molybdenum mononitride in Pm-3m by r2SCAN -> net magnetic moment 0.00 μB per atom
Na6Ag6ClF23 in Cm by r2SCAN -> net magnetic moment 0.00 μB per atom
NdPd3H4 in Pm-3n by r2SCAN+rVV10 (remark: 4f moments left out) -> net magnetic moment 0.00 μB per atom
AgSnTe3 in R3m by r2SCAN+rVV10 -> net magnetic moment 0.00 μB per atom
La2AlWN5 in I4mm by r2SCAN -> net magnetic moment 0.00 μB per atom
Hf2V in I4/mcm by r2SCAN -> net magnetic moment 0.00 μB per atom
Fr2LiInCl6 in Fm-3m by HSEsol -> net magnetic moment 0.00 μB per atom
ZnGa2GeAs4 in I-42m by r2SCAN -> net magnetic moment 0.00 μB per atom
MgZr2O5 in P21/c by r2SCAN+rVV10 -> net magnetic moment 0.00 μB per atom
delta-AgV2O5 by r2SCAN+U (remark: the magnetic order is undecided) -> net magnetic moment 0.12 μB per atom
VIr in Pm-3m by r2SCAN -> net magnetic moment 0.94 μB per atom
Ti2Co6NiSi3 in P-3m1 by r2SCAN -> net magnetic moment 0.64 μB per atom
Sc2ZrFe2Ru4Sb3 in I4/mmm by PBEsol (remark: the magnetic order is undecided) -> net magnetic moment 0.00 μB per atom
Ge2Bi5 in P21/m by r2SCAN+rVV10 -> net magnetic moment 0.00 μB per atom
Ti2TaS5 in P63/mmc by r2SCAN+rVV10 (remark: the magnetic order is undecided) -> net magnetic moment 0.20 μB per atom
Zn2VO(AsO4)2 in Cc by r2SCAN+U+rVV10 -> net magnetic moment 0.00 μB per atom
BeSiO3 in R-3c by r2SCAN -> net magnetic moment 0.00 μB per atom
SrNbVO6 in Pnc2 by r2SCAN -> net magnetic moment 0.00 μB per atom
NiCr2ZrO6 in R-3 by r2SCAN+U -> net magnetic moment 0.00 μB per atom
LiNbCo2B8 in Amm2 by r2SCAN -> net magnetic moment 0.00 μB per atom
SrLa2CoO6 in Pna21 by r2SCAN+U (remark: the magnetic order is undecided) -> net magnetic moment 0.50 μB per atom
ZrRuF8 in Cmmm by r2SCAN+rVV10 -> net magnetic moment 0.00 μB per atom
FeCr2TiTe6 in P-31m by r2SCAN (remark: the magnetic order is undecided) -> net magnetic moment 0.22 μB per atom
Ti5Mn8 in Cm by r2SCAN -> net magnetic moment 0.17 μB per atom
CrTi2N3 in Immm by r2SCAN (remark: the magnetic order is undecided) -> net magnetic moment 0.33 μB per atom
GaTiAsO6 in P42nm by r2SCAN+rVV10 -> net magnetic moment 0.00 μB per atom
MoMn2C in C2221 by r2SCAN -> net magnetic moment 1.30 μB per atom
Cu2Ni3S4 in P21/c by r2SCAN+rVV10 -> net magnetic moment 0.00 μB per atom
Ba2BiCoO5 in Ama2 by r2SCAN+U -> net magnetic moment 0.00 μB per atom
RbCr8O16 in P4/n by r2SCAN -> net magnetic moment 0.68 μB per atom
Lu2Mn3Si in R-3m by r2SCAN -> net magnetic moment 0.00 μB per atom
La4NiTi2N7 in I4mm by r2SCAN (remark: the magnetic order is undecided) -> net magnetic moment 0.00 μB per atom